Relaxed structures from a DFT study of a free-standing 0.62 nm diameter [10-10] nanowire of Ta2N (P-3m1); 12 atoms per repeat

They can include metastable forms, forms that only their symmetry keeps from distorting, and reference structures, such as a clean host or a free molecule. Many lattices were held, and may come from another functional.

A wire (4 N and 8 Ta atoms), relaxed in PBEsol:
12
Lattice="5.3267 0 0 0 16.3 0 0 -8.15 14.1162" pbc="T F F"
Ta 1.76 3.353 5.87
Ta 4.449 4.75 5.859
Ta 4.389 1.86 6.087
Ta 1.679 6.29 6.079
N 2.658 4.763 7.018
N 5.292 6.4 7.033
N 2.705 1.748 7.098
N 0.003 3.388 7.086
Ta 0.983 1.867 8.037
Ta 3.599 6.282 8.031
Ta 0.909 4.79 8.246
Ta 3.547 3.409 8.255

A wire (4 N and 8 Ta atoms), relaxed in r2SCAN:
12
Lattice="5.3267 0 0 0 16.3 0 0 -8.15 14.1162" pbc="T F F"
Ta 1.685 3.416 5.741
Ta 4.349 4.734 5.741
Ta 4.376 1.898 6.079
Ta 1.712 6.252 6.079
N 2.663 1.969 7.058
N 0 3.445 7.058
N 2.663 4.705 7.058
N 0 6.182 7.058
Ta 0.951 1.898 8.037
Ta 3.614 6.252 8.037
Ta 3.641 3.416 8.375
Ta 0.978 4.734 8.375

A wire (4 N and 8 Ta atoms, spin-polarized), relaxed in r2SCAN:
12
Lattice="5.3267 0 0 0 16.3 0 0 -8.15 14.1162" pbc="T F F"
Ta 1.706 3.387 5.777
Ta 4.369 4.763 5.777
Ta 4.385 1.895 6.066
Ta 1.722 6.255 6.065
N 2.663 1.908 7.058
N 0 3.451 7.058
N 2.663 4.699 7.058
N 0 6.242 7.058
Ta 0.942 1.895 8.051
Ta 3.605 6.255 8.05
Ta 3.621 3.387 8.339
Ta 0.958 4.763 8.339
